DFT results

Mg$_{3}$NpO$_{6}$ [R$\bar{3}$, rhombohedral] by r²SCAN -> electron mass (in the ab plane) 24 m_e, electron mass (along c) 25 m_e